DFT results

- Cs3AuO [P63/mmc]: HSE06 hybrid DFT modulus of rigidity (Hill average) 2.60 GPa, VRH-averaged elastic modulus E 6.98 GPa, C11 13.70 GPa, C12 4.10 GPa, C13 1.41 GPa, C33 25.72 GPa
- (100) La2STe2 surface [Cmc21, orthorhombic], slab thickness = 9.0 Å: r2SCAN meta-GGA surface energy 0.62 J/m^2
- InGa2N2As [P3m1, trigonal], substitutional Eu impurity at the In site (site 2 of 2), 1 out of 8: DFT (PBEsol) (remark: doubtful) substitution energy -1.88 eV
- alpha-quartz silicon(IV) oxide, substitutional Li impurity at the Si site, doped with 8.33% lithium: HSE06 hybrid DFT theoretical largest spacing between adjacent energy levels near the Fermi level 4.745 eV, theoretical highest occupied to lowest unoccupied eigenvalue gap 1.326 eV, net spin magnetization integrated over the cell 3 μB, maximum local spin moment 0.709 μB [lab value: undoped SiO2 (quartz, P3121): band gap = 9.0 eV (approximate)]
- Hf3SSe3Te2 [Cm, monoclinic]: PET-OMat-S (machine-learned potential) (remark: doubtful: it includes the strain energy of another functional's geometry) ΔHf -1.20 eV per atom
- AlBiS2 [R-3m], (11-20) surface, 10.5 Å film: HISS ionisation energy 5.38 eV
- Mg2YAg [Cmcm, orthorhombic], substitutional Hf impurity at the Y site, 1 out of 8: SG4 mean density of states in a window of roughly ±0.4 eV centred on EF 0.647 states/eV per atom
- Li2CrO2F [P-3m1, trigonal], neutral missing F atom, 24-atom simulation cell, with respect to the elemental phases: r2SCAN+rVV10 (remark: not the ground state) formation energy E_f 7.39 eV
- (010) Ba2MnB2O6 surface [C2/m, monoclinic], slab thickness = 8.0 Å: r2SCAN meta-GGA (remark: not the ground state) ionisation energy 4.18 eV
- (0001) Y2Pt6Si surface [R-3m, rhombohedral], slab thickness = 17.3 Å: r2SCAN+SOC mean density of states in a window of roughly ±0.2 eV centred on EF 0.289 states/eV per atom
- Hf6Ni2CO [C2/m, monoclinic]: PET-MAD-S 1.6 (machine-learned potential) modulus of rigidity (Hill average) 81.25 GPa, VRH-averaged elastic modulus E 207.1 GPa, highest Gamma-point phonon wavenumber of the calculated cell 571.5 cm⁻¹, excess enthalpy over a mechanical mixture of Cmcm Hf3NiC and Cmcm Hf3NiO -11.71 meV atom⁻¹, Hill-averaged Poisson ratio 0.275, isotropic aggregate VP 4.508 km/s
- (100) AgBGeO4 surface [I-4, tetragonal], slab thickness = 9.7 Å: HSE06 hybrid DFT surface energy 1.17 J/m^2
- Ta2Nb3Mo [Amm2, orthorhombic]: PET-OMAD-S (machine-learned potential) B0 170 GPa
- Ti6Cu4In3Pb3 [Amm2]: HSE06 hybrid DFT (remark: doubtful: the cell and its end members may not have kept one structure) excess enthalpy over a mechanical mixture of P-62m Ti3Cu2In3 and P-62m Ti3Cu2Pb3 -7.258 meV atom⁻¹
- NiAs-type aluminum monophosphide [P63/mmc, hexagonal], neutral interstitial H, 48-atom simulation cell: HSE06 hybrid DFT mean density of states in a window of roughly ±0.4 eV centred on EF 0.066 states/eV per atom
- Zn2SiO4 [R-3], Sb substituting for Zn (site 2 of 2), 1 in 12: r2SCAN meta-GGA lattice constant a 14.12 Å, unit-cell parameter c 9.355 Å, average distance from the impurity site to the 4 nearest atoms 2.235 Å, relative change in volume per atom 1.159 %
- C-type lanthanum sesquioxide: HSE06 hybrid DFT (remark: doubtful: it includes the strain energy of another functional's geometry) ΔHf -3.61 eV per atom [lab value: La2O3 (hexagonal, P-3m1): formation enthalpy = -428.7 kcal/mol (298.15 K)]
- CrPdAg2 [P4/mmm, tetragonal]: DFT (PBEsol) aggregate shear-wave velocity VS 2.293 km/s, Debye temperature (elastic) 306.5 K
- Zr6Sn2O [P4/mnc, tetragonal], substitutional Hf impurity at the Zr site (13-fold site), 1 out of 24: r2SCAN meta-GGA mean density of states in a window of roughly ±0.4 eV centred on EF 0.633 states/eV per atom
- UCuGe [P-6m2], (11-20) surface, 6.1 Å film: DFT-LDA mean density of states in a window of roughly ±0.2 eV centred on EF 2.840 states/eV per atom, DOS spin polarization near EF 74.38 %, maximum local spin moment 2.108 μB
- PdAgZnIn [F-43m], Au substituting for Zn, 1 in 8: DFT (PBEsol) mean density of states in a window of roughly ±0.4 eV centred on EF 0.292 states/eV per atom
- Zr3Pt2PdAlIn2 [Amm2, orthorhombic]: MACE-MPA-0 (machine-learned potential) B0 122 GPa
- Ag3Ga2, (0001)-oriented film, approx. thickness 11 Å, Al instead of the outermost Ga: HSE06 hybrid DFT (remark: doubtful: the cells may differ in a second way, such as a distortion that only some of them made, so their differences needn't come from the stated change) mean density of states in a window of roughly ±0.2 eV centred on EF 0.238 states/eV per atom
- ordered Sn0.375Si0.625 [I-42m, tetragonal]: AM05 theoretical largest spacing between adjacent energy levels near the Fermi level 0.501 eV, theoretical highest occupied to lowest unoccupied eigenvalue gap 0.501 eV
- (100) Ag2Al surface [C2/m, monoclinic], slab thickness = 9.9 Å: PET-OMat-S (machine-learned potential) surface energy 0.87 J/m^2
- A15 V3Ir, substitutional Pt impurity at the Ir site, doped with 25% platinum: M06-SX mean density of states in a window of roughly ±0.4 eV centred on EF 0.468 states/eV per atom
- CsCl-type ruthenium monosilicide [Pm-3m, cubic]: r2SCAN meta-GGA lattice constant a 2.916 Å [lab value: a = 2.909 Å (CsCl type)]
- (100) Mo5Ag surface [P2/m, monoclinic], slab thickness = 10.7 Å: DFT (PBEsol) work function φ 3.97 eV
- alpha-quartz GeO2 [P3121], Pt substituting for Ge, 1 in 9: r2SCAN meta-GGA net spin magnetization integrated over the cell 2 μB, maximum local spin moment 0.789 μB
- (100) LaRhNiSnSb surface [P4/nmm, tetragonal], slab thickness = 4.4 Å: SevenNet-l3i5 (machine-learned potential) surface energy 0.79 J/m^2
- TiCoAl4, (010)-oriented film, film thickness ~10 Å, plane indexed on the ordered lattice, Pt replacing the outermost Al atoms: DFT-LDA mean density of states in a window of roughly ±0.2 eV centred on EF 0.744 states/eV per atom
- Zr3Nb3C2N4 [P4mm, tetragonal], neutral missing Zr atom (site 3 of 3), 48-atom simulation cell: r2SCAN meta-GGA mean outward displacement of first-shell atoms from the defect site 0.067 Å, maximum atomic displacement in the host lattice 0.129 Å